DFT results

single gas-phase pair of neutral Fe and Sr atoms, zero of energy at infinitely separated atoms, lowest electronic state obtained by scalar-relativistic LDA (remark: not checked against measurements) -> pair interaction energy at an interatomic distance of 2 Å -0.868 eV, pair interaction energy at an interatomic distance of 2.2 Å -1.294 eV, pair interaction energy at an interatomic distance of 2.4 Å -1.048 eV
single gas-phase pair of neutral Al and Ni atoms, zero of energy at infinitely separated atoms, lowest electronic state obtained by scalar-relativistic PBE0 (remark: not checked against measurements) -> pair interaction energy at an interatomic distance of 1.1 Å 31.37 eV, pair interaction energy at an interatomic distance of 1.2 Å 19.12 eV, pair interaction energy at an interatomic distance of 1.3 Å 11.54 eV, pair interaction energy at an interatomic distance of 1.4 Å 6.696 eV, pair interaction energy at an interatomic distance of 1.5 Å 3.539 eV, pair interaction energy at an interatomic distance of 1.6 Å 1.477 eV